Simulation summary

[revTPSS] NaBiS₂(112̄0) in R3̄m, 8.1 Å thick layer: ionization energy = 4.9 eV
[r2SCAN] NiCo₂S₄ in I4₁/amd, gold at the nickel position (Au_Ni), 1 of 4 replaced: density of states within about 0.4 eV of the Fermi level = 0.482 states/eV per atom
[PBE+D3(BJ)] NbSSe in P3̄m1, freestanding sheet, N = 3 layers: cleavage energy = 0.6 J/m2
[PBE] SiO₂ in P1, boron at the silicon position (B_Si) (site 3 of 4), 1 of 8 replaced: substitution energy = 4.0 eV